{"compound": "WSnGe2O8", "space_group": "P2/m", "method": "DFT (PBEsol)", "density [g/cm³]": 7.456, "mean distance to the nearest neighbour [Å]": 1.919, "lattice constant a [Å]": 4.670, "lattice constant b [Å]": 2.970, "lattice constant c [Å]": 9.248, "β of the conventional cell [°]": 90.48}
{"compound": "InGaSe2Te", "space_group": "P3m1", "method": "r2SCAN+D3(BJ)", "density [g/cm³]": 6.144, "mean distance to the nearest neighbour [Å]": 2.706, "lattice constant a [Å]": 3.915, "lattice constant c [Å]": 28.72, "mean distance from the In site to its 6 nearest neighbours [Å]": 2.811}
{"compound": "ZnAu2SiSe4", "space_group": "No. 82", "method": "r2SCAN meta-GGA", "density [g/cm³]": 7.022, "mean distance to the nearest neighbour [Å]": 2.401, "lattice constant a [Å]": 5.871, "lattice constant c [Å]": 11.02, "mean distance from the Au site to its 4 nearest neighbours [Å]": 2.612}
{"compound": "NiMgO2", "space_group": "No. 156", "method": "DFT (PBE)", "density [g/cm³]": 5.042, "mean distance to the nearest neighbour [Å]": 2.111, "lattice constant a [Å]": 3.008, "lattice constant c [Å]": 14.50, "mean distance from the Mg site to its 6 nearest neighbours [Å]": 2.112}
{"compound": "HfSi7C8", "space_group": "No. 156", "method": "DFT-LDA", "density [g/cm³]": 4.533, "mean distance to the nearest neighbour [Å]": 1.897, "lattice constant a [Å]": 3.107, "lattice constant c [Å]": 20.65, "mean distance from the Hf site to its 4 nearest neighbours [Å]": 2.085}
{"compound": "CuIrTi6", "space_group": "No. 200", "method": "DFT (PBEsol)", "density [g/cm³]": 7.473, "mean distance to the nearest neighbour [Å]": 2.540, "lattice constant a [Å]": 4.941, "mean distance from the Cu site to its 12 nearest neighbours [Å]": 2.761}
{"compound": "TaBiMg2N4", "space_group": "No. 119", "method": "DFT (PBEsol)", "density [g/cm³]": 8.549, "mean distance to the nearest neighbour [Å]": 2.192, "lattice constant a [Å]": 4.498, "lattice constant c [Å]": 9.494, "mean distance from the Ta site to its 6 nearest neighbours [Å]": 2.195}
{"compound": "TlNa", "space_group": "No. 65", "method": "DFT (PBE)", "density [g/cm³]": 6.552, "mean distance to the nearest neighbour [Å]": 3.389}
{"compound": "CdZn3S4", "space_group": "Pm", "method": "DFT (PBEsol)", "density [g/cm³]": 4.407, "mean distance to the nearest neighbour [Å]": 2.341, "lattice constant a [Å]": 6.349, "lattice constant b [Å]": 3.854, "lattice constant c [Å]": 6.726, "β of the conventional cell [°]": 90.10}
{"compound": "Co4GePt", "space_group": "P-6m2", "method": "DFT (PBE)", "density [g/cm³]": 11.16, "mean distance to the nearest neighbour [Å]": 2.416, "lattice constant a [Å]": 4.125, "lattice constant c [Å]": 5.086, "mean distance from the Pt site to its 11 nearest neighbours [Å]": 2.577}
{"compound": "Nb2MoHf2N5", "space_group": "No. 107", "method": "DFT (PBE)", "density [g/cm³]": 10.62, "mean distance to the nearest neighbour [Å]": 2.190, "lattice constant a [Å]": 3.137, "lattice constant c [Å]": 22.52, "mean distance from the Mo site to its 6 nearest neighbours [Å]": 2.241}
{"compound": "HfSnS4", "space_group": "P-4m2", "method": "DFT (PBEsol)", "density [g/cm³]": 5.657, "mean distance to the nearest neighbour [Å]": 2.497, "lattice constant a [Å]": 4.323, "lattice constant c [Å]": 6.683, "mean distance from the S site to its 2 nearest neighbours [Å]": 2.497}
{"compound": "Be2SbI", "space_group": "No. 156", "method": "PBE+D3(BJ)", "density [g/cm³]": 4.599, "mean distance to the nearest neighbour [Å]": 2.408, "lattice constant a [Å]": 4.039, "lattice constant c [Å]": 6.817, "mean distance from the Sb site to its 4 nearest neighbours [Å]": 2.348}
{"compound": "Sn6C5Ge", "space_group": "No. 156", "method": "rev-vdW-DF2", "density [g/cm³]": 6.500, "mean distance to the nearest neighbour [Å]": 2.238, "lattice constant a [Å]": 3.643, "lattice constant c [Å]": 18.78, "mean distance from the Sn site to its first shell of neighbours [Å]": 2.216}
{"compound": "PtCu3", "space_group": "No. 225", "method": "DFT (PBE)", "density [g/cm³]": 12.28, "mean distance to the nearest neighbour [Å]": 2.568, "lattice constant a [Å]": 5.931, "mean distance from the Pt site to its 8 nearest neighbours [Å]": 2.568}
{"compound": "B4N3Sb", "space_group": "No. 187", "method": "PBE+D3(BJ)", "density [g/cm³]": 3.427, "mean distance to the nearest neighbour [Å]": 1.722, "lattice constant a [Å]": 2.983, "lattice constant c [Å]": 13.02, "mean distance from the Sb site to its 3 nearest neighbours [Å]": 1.722}
{"compound": "LiCl", "space_group": "No. 216", "method": "DFT (PBE)", "density [g/cm³]": 1.675, "mean distance to the nearest neighbour [Å]": 2.390, "lattice constant a [Å]": 5.519, "shortest distance from Li to another atom [Å]": 2.390, "experiment": "LiCl (rock salt, Fm-3m): density = 2.068 g/cm³ (295 K, X-ray density)"}
{"compound": "Tl2Cu2SSe3", "space_group": "No. 5", "method": "DFT-LDA", "density [g/cm³]": 7.098, "mean distance to the nearest neighbour [Å]": 2.368, "lattice constant a [Å]": 12.85, "lattice constant b [Å]": 5.725, "lattice constant c [Å]": 5.720, "β of the conventional cell [°]": 116.4}
{"compound": "In2AlGaO6", "space_group": "Imm2", "method": "DFT (PBEsol)", "density [g/cm³]": 4.450, "mean distance to the nearest neighbour [Å]": 1.857, "lattice constant a [Å]": 5.726, "lattice constant b [Å]": 6.298, "lattice constant c [Å]": 8.740, "mean distance from the O site to its first shell of neighbours [Å]": 1.964}
{"compound": "3C-GaP", "method": "DFT (PBE)", "density [g/cm³]": 4.002, "mean distance to the nearest neighbour [Å]": 2.385, "lattice constant a [Å]": 5.508, "mean distance from the P site to its 4 nearest neighbours [Å]": 2.385, "experiment": "density = 4.129 g/cm³ (zincblende), a = 5.451 Å (zincblende, 300 K)"}
{"compound": "CuSeO4", "space_group": "No. 63", "method": "DFT (PBE)", "density [g/cm³]": 4.491, "mean distance to the nearest neighbour [Å]": 1.730, "lattice constant a [Å]": 5.583, "lattice constant b [Å]": 8.163, "lattice constant c [Å]": 6.703, "mean distance from the Cu site to its 6 nearest neighbours [Å]": 2.120}
{"compound": "MgCdS2", "space_group": "No. 156", "method": "DFT (PBE)", "density [g/cm³]": 3.396, "mean distance to the nearest neighbour [Å]": 2.495, "lattice constant a [Å]": 4.123, "lattice constant c [Å]": 6.672, "mean distance from the Mg site to its 4 nearest neighbours [Å]": 2.485}
{"compound": "NbFeSn2O6", "space_group": "No. 123", "method": "DFT (PBEsol)", "remark": "doubtful", "density [g/cm³]": 6.588}
{"compound": "ZrPdS4", "space_group": "P2/m", "method": "rVV10", "density [g/cm³]": 4.309, "mean distance to the nearest neighbour [Å]": 2.492, "lattice constant a [Å]": 5.662, "lattice constant b [Å]": 3.669, "lattice constant c [Å]": 6.048, "β of the conventional cell [°]": 91.84}
{"compound": "TiSiC2", "space_group": "No. 156", "method": "DFT (PBEsol)", "density [g/cm³]": 3.577, "mean distance to the nearest neighbour [Å]": 1.937, "lattice constant a [Å]": 3.182, "lattice constant c [Å]": 10.58, "mean distance from the Ti site to its 4 nearest neighbours [Å]": 2.001}
{"compound": "Ba3AlNbO7", "space_group": "I4mm", "method": "DFT (PBEsol)", "density [g/cm³]": 6.174, "mean distance to the nearest neighbour [Å]": 2.131, "lattice constant a [Å]": 3.980, "lattice constant c [Å]": 21.87, "mean distance from the Ba site to its first shell of neighbours [Å]": 2.768}
{"compound": "MoSSe", "space_group": "No. 187", "method": "PBE+D3(BJ)", "density [g/cm³]": 6.212, "mean distance to the nearest neighbour [Å]": 2.464, "lattice constant a [Å]": 3.210, "lattice constant c [Å]": 12.40, "mean distance from the Mo site to its 6 nearest neighbours [Å]": 2.464}
{"compound": "MnCaS2", "space_group": "No. 141", "method": "DFT (PBE)", "density [g/cm³]": 3.285, "mean distance to the nearest neighbour [Å]": 2.672, "lattice constant a [Å]": 7.680, "lattice constant c [Å]": 10.91, "mean distance from the S site to its 6 nearest neighbours [Å]": 2.722}
{"compound": "Na6PBi", "space_group": "P-6m2", "method": "DFT (PBEsol)", "density [g/cm³]": 2.932, "mean distance to the nearest neighbour [Å]": 2.945, "lattice constant a [Å]": 5.182, "lattice constant c [Å]": 9.203, "mean distance from the P site to its 11 nearest neighbours [Å]": 3.162}
{"compound": "Rb5Cl4I", "space_group": "P4/mmm", "method": "DFT (PBE)", "density [g/cm³]": 2.912, "mean distance to the nearest neighbour [Å]": 3.397, "lattice constant a [Å]": 9.703, "lattice constant c [Å]": 4.216, "mean distance from the Rb site to its first shell of neighbours [Å]": 3.505}
{"compound": "BAlN2", "space_group": "No. 156", "method": "DFT-LDA", "density [g/cm³]": 3.403, "mean distance to the nearest neighbour [Å]": 1.648, "lattice constant a [Å]": 2.824, "lattice constant c [Å]": 9.302, "mean distance from the B site to its 4 nearest neighbours [Å]": 1.665}
{"compound": "InAgOSe", "space_group": "No. 24", "method": "DFT (PBE)", "density [g/cm³]": 6.070, "mean distance to the nearest neighbour [Å]": 2.325, "lattice constant a [Å]": 5.390, "lattice constant b [Å]": 6.139, "lattice constant c [Å]": 10.50, "mean distance from the O site to its 4 nearest neighbours [Å]": 2.295}